Calculated properties

We ran PET-OMat-S (machine-learned potential) on Fe2OSe (Cmmm) (+2% biaxial strain in the (001) plane) and found that its volume is 16.0 Å³/atom.
We ran PBEsol on β-ZnP2O6 (+2% uniaxial strain along [100]) and found that its longest distance from O to its first shell of neighbours is 1.617 Å and its mean transverse strain is -0.459 %.
We ran PBE on ordered Si0.5Ge0.25Sn0.25 (P3m1) (-0.8% uniaxial strain along [11-20]) and found that its density of states within about 0.2 eV of the Fermi level is 0.052 states/eV per atom, its energy relative to the unstrained cell is 0.566 meV/atom and its uniaxial stress, positive in tension is -0.872 GPa.
We ran MACE-MPA-0 (machine-learned potential) on MnTiSr2O6 (P4/mmm) and found that its shear modulus (Hill average) is 93.13 GPa, its Young's modulus (Hill average) is 229.5 GPa, its elastic constant C11 is 270.9 GPa, its elastic constant C12 is 83.37 GPa, its elastic constant C13 is 80.90 GPa and its elastic constant C33 is 253.6 GPa.